DFT results

the aqueous cleavage of the Ga-P bond of Ga(OH)2(H2O)-PH2 (a cluster model of GaP) by HF, 2 further explicit waters, etchant at 1 mol/L, a path on which the metal first binds the new group / ωB97M-V/SMD//B3LYP-D4 (remark: this method missed its lab check; includes the metal's uptake of water; the metal may hold too few waters) / electronic energy of the reactant complex relative to the separated reactants: -64.9 kJ/mol / electronic energy of the first transition state relative to the separated reactants (Ga-F forms, Ga-O breaks and 2 H transfers): -31.4 kJ/mol / electronic energy of the first intermediate relative to the separated reactants (with the bond whole and a new group other than water on the metal): -89.1 kJ/mol / electronic energy of the second transition state relative to the separated reactants (H transfer): -8.9 kJ/mol / electronic energy of the second intermediate relative to the separated reactants (with the bond whole and a new group other than water on the metal): -67.3 kJ/mol / electronic energy of the third transition state relative to the separated reactants (Ga-P breaks): -68.7 kJ/mol
the aqueous oxidation of the Si-Ge bond of Si(GeH3)(OH)2-GeH3 (a cluster model of SiGe) by ClO⁻, 3 further explicit waters, etchant at 1 mol/L, multistep oxidation / ωB97M-V/SMD//B3LYP-D4 (remark: this method missed its lab check) / electronic energy of the reactant complex relative to the separated reactants: -58.8 kJ/mol / electronic energy of the intermediate relative to the separated reactants (adduct): -46.4 kJ/mol / electronic energy of the second transition state relative to the separated reactants (Ge-O forms, Si-Ge breaks and O-Cl breaks): -34.3 kJ/mol / electronic energy of the product complex relative to the separated reactants: -525.0 kJ/mol
aqueous cleavage of the Ti-N bond of Ti(OOH)(OH)2-NHTi(OH)3 (a cluster model of titanium nitride in peroxide) by OH⁻, 3 extra explicit H2O, [etchant] = 1 M, hydrolysis pathway / ωB97M-V/SMD//B3LYP-D4 (remark: this method missed its lab check; includes the metal's uptake of water; the metal may hold too few waters; forms with a further bridge, which can be much lower, were left out) / electronic energy of the reactant complex relative to the separated reactants: -130.8 kJ/mol / electronic energy of the transition state relative to the separated reactants (Ti-N breaks): -113.9 kJ/mol / electronic energy of the product complex relative to the separated reactants: -220.4 kJ/mol
the aqueous cleavage of the B-N bond of B(OH)2-NHB(NH2)2 (a cluster model of boron nitride) by acid hydrolysis with H3O⁺, 3 further explicit waters, etchant at 1 mol/L, associative path / ωB97M-V/SMD//B3LYP-D4 (remark: this method missed its lab check) / electronic energy of the reactant complex relative to the separated reactants: -83.1 kJ/mol / electronic energy of the first transition state relative to the separated reactants (B-O forms): -35.8 kJ/mol / electronic energy of the first intermediate relative to the separated reactants (adduct): -65.6 kJ/mol / electronic energy of the second transition state relative to the separated reactants (H transfer): -50.3 kJ/mol / electronic energy of the second intermediate relative to the separated reactants (adduct): -65.2 kJ/mol / electronic energy of the third transition state relative to the separated reactants (B-N breaks): -67.7 kJ/mol